{"formula": "TaCoC", "sg": "Pnma", "xc": "r²SCAN", "magnetic moment [Bohr magnetons per atom]": 0.00}
{"formula": "PbCdS2", "sg": "R-3m", "xc": "r²SCAN", "magnetic moment [Bohr magnetons per atom]": 0.00}
{"formula": "LaY2Co2", "sg": "C2/m", "xc": "PBEsol", "magnetic moment [Bohr magnetons per atom]": 0.00}
{"formula": "ZrVCoAl", "sg": "F-43m", "xc": "PBE", "magnetic moment [Bohr magnetons per atom]": 0.75}